Simulation summary

Compound, Space group, Method, Remark, "Mixing enthalpy (reference states: Rh and Pt, both in space group Fm-3m) [meV atom⁻¹]"
Pt3Rh, Pm-3m, DFT (r2SCAN), doubtful, -15.17